Computed values

crystal, symmetry, system, functional, remark, computed electronic band gap [eV], expt.
Cd₃TeSe₂, P3m1, -, G0W0 with spin-orbit coupling, -, 0.94, -
PdPtF₈ (palladium platinum fluoride), C2, -, HSE06 hybrid DFT, -, 2.33, -
V₂MoO₈ (vanadium molybdenum oxide), Cm, -, HSE06 hybrid DFT, -, 2.34, -
Tl₄HfTiO₁₀ (thallium hafnium titanium oxide), P2₁/m, -, HSE06 hybrid DFT, -, 1.72, -
Sr₂BeSb₂ (strontium beryllium antimonide), Ibam, -, HSE06 hybrid DFT, -, 0.84, -
Li₃I₂Br, Cmc2₁, -, HSE06 hybrid DFT, -, 5.45, -
HfNbTe4, P2/m, -, r2SCAN meta-GGA, -, 0.00, -
diamond-cubic Ge, Fd-3m, -, HSE06 hybrid DFT, -, 0.77, -
Rh2PtBi2Sb, P63/mmc, -, r2SCAN+rVV10, -, 0.00, -
ScHfMo₃C₅ (scandium hafnium molybdenum carbide), Pmn2₁, -, r2SCAN meta-GGA, -, 0.00, -
HgCrO4, Pnma, -, HSE06 hybrid DFT, -, 3.16, -
GdTiNbO6, Pna21, -, r2SCAN meta-GGA, -, 3.87, -
Mg₇H₁₂F₂, P2₁/c, start: r²SCAN, GW (G0W0@r2SCAN), -, 7.19, -
In₁₃Ga₁₄Sn₂P₂₇ (indium gallium tin phosphide), Pm, -, r2SCANh, -, 1.15, -
Ba₂MgH₆ (barium magnesium hydride), P-3m1, -, HSE06 hybrid DFT, -, 3.61, -
PbAs₂O₆, C2/c, -, G0W0 with spin-orbit coupling, -, 5.18, -
CaBi2O6, Pnma, -, HSE06 hybrid DFT, -, 1.75, -
Si₂H₂S₃, Pnma, -, HSE06+D3, -, 4.36, -
Ca₂ErTaO₆ (calcium erbium tantalum oxide), R3, -, HSE06 hybrid DFT, 4f levels left out, 6.08, -
indium(I) tetrafluoroborate (InBF₄), Pnma, -, GW (G0W0@r2SCAN), -, 7.61, -
dititanium trioxide (Ti₂O₃), Immm, -, HSE06 hybrid DFT, -, 1.52, "Ti2O3 (corundum, R-3c): band gap 0.2 eV (approximate, semiconducting phase below 390 K)"
Ca2SiS4, P21/m, -, HSE06 hybrid DFT, -, 3.54, -
TcSn₁₅Ge₈Si₇Te, P1, -, HSE06 hybrid DFT, -, 0.00, -
Ac₄Be₃O₉ (actinium beryllium oxide), Amm2, -, r2SCAN meta-GGA, -, 3.73, -